Calculated properties

At the r2SCAN meta-GGA level, the (112) symmetric tilt grain boundary about the [1-10] axis in θ-CuAl2, with Al replacing Cu (number of solute atoms per unit GB area = 1.21 nm⁻²) (remark: not checked against measurements; may include another fault beside the boundary; a lower structure may exist) shows an energy of segregation from the same kind of site in bulk CuAl2 to the most stable site (negative if bound) of -0.21 eV.